Calculated properties

compound & space group & case & method & remark & result & lab value \\
\hline
TiPt$_2$PdSi$_4$ & Pm & antimony dopant on a silicon site (site 1 of 4), 12.5% Sb doping & DFT-r2SCAN & - & lattice constant a 5.629 Å; lattice constant b 3.594 Å; lattice constant c 6.284 Å; mean distance from the doped site to its 8 nearest neighbours 2.745 Å; change in volume per atom 4.430 % & - \\
zinc-blende GaSb & F-43m & (110) surface, 8.6 Å film & DFT-PBEsol & - & ionization potential 4.53 eV & ionisation energy 4.76 eV (single crystal, (110) face, photoelectric threshold) \\
Hf$_5$SnC$_6$ & P$\bar{6}$2m & - & PET-MAD-S 1.6 (machine-learned potential) & - & shear modulus (Hill average) 100.4 GPa; Young's modulus (Hill average) 251.4 GPa; highest zone-centre vibration of the computed cell 637.6 cm⁻¹; Poisson's ratio (Hill average) 0.253; longitudinal speed of sound in a polycrystal 5.503 km/s; transverse speed of sound in a polycrystal 3.166 km/s & - \\
niobium diarsenide(100) surface & C2/m & 8.1 Å thick film & DFT-PBEsol & - & density of states within about 0.2 eV of the Fermi level 0.459 states/eV per atom & - \\
Cu$_2$AgTeS$_3$Cl & Cm & - & DFT-PBE & - & mean distance from Cu to its 4 nearest neighbours 2.350 Å; mean distance from Ag to its 4 nearest neighbours 2.600 Å & - \\
MgCd$_2$S$_3$ & Pmn2$_1$ & - & DFT-PBEsol & - & energy of formation -0.90 eV per atom & - \\
Ge$_7$Si & Pmm2 & neutral germanium vacancy (site 4 of 5), Si-rich limit, 32-atom supercell under +3% (100) biaxial strain ({110} of the parent cubic lattice) & PET-OMAD-S (machine-learned potential) & - & defect formation energy 2.92 eV & - \\
Cd$_4$Se$_3$S & P$\bar{4}$3m & - & MACE-MPA-0 (machine-learned potential) & - & shear modulus (Hill average) 13.13 GPa; Young's modulus (Hill average) 35.63 GPa; energy of mixing from CdSe and CdS in the F-43m structure 3.127 meV/atom; Poisson's ratio (Hill average) 0.356; longitudinal speed of sound in a polycrystal 3.396 km/s; transverse speed of sound in a polycrystal 1.604 km/s & - \\
BAlAsSb & Pmm2 & neutral arsenic vacancy, 32-atom simulation cell & DFT-PBEsol & - & density of states within about 0.4 eV of the Fermi level 0.119 states/eV per atom & - \\
cobalt(110) surface & Fm$\bar{3}$m & 8.6 Å thick film & CHGNet 0.3.0 (machine-learned potential) & - & surface energy 1.71 J/m² & Co (Fm-3m): mean surface energy 2.282 J/m² (high temperature, near melting point) \\
MoSiO$_4$(100) surface & Cmmm & 6.3 Å thick film & DFT-PBEsol & - & surface energy 1.01 J/m² & - \\
In$_2$CO(11$\bar{2}$0) surface & P3m1 & 3.7 Å thick film & DFT-PBE & - & surface energy 0.71 J/m² & - \\
2H-tungsten diselenide & - & - & DFT-HSE06 & doubtful: the step to a band edge, which was taken from another method's bands, may not hold here & calculated widest gap near the Fermi level 1.395 eV; calculated gap between filled and empty levels 1.395 eV & band gap 1.2 eV (n-type) \\
SrPbMgMoO$_6$ & I$\bar{4}$ & - & DFT-PBEsol & - & mean electronic relative permittivity 6.132; long-wavelength refractive index (mean over directions) 2.476; birefringence (extraordinary less ordinary index) 0.018 & - \\
Mo$_2$S$_3$Te & P3m1 & neutral sulfur vacancy (site 2 of 3), 24-atom simulation cell & HSEsol & - & calculated gap between filled and empty levels 0.000 eV & - \\
Zr4PtPd3Si4 & Pm & Sc substituting for Zr (site 2 of 4), 1 in 8 & DFT-PBE & - & substitution energy 0.12 eV & - \\